- AlB2N3 (Imm2), +2% equibiaxial strain in (010): optB88-vdW volume 7.7 Å³/atom
- Cd5ZnSeS3Te2 (Cm), -1% biaxial strain in the (010) plane: HSE06 volume 27.8 Å³/atom
- LaAg3Si (I4mm): PBEsol volume 20.5 Å³/atom
- CdLa3O (Pm-3m), uniaxial [110] strain of +2%: AM05 volume 25.4 Å³/atom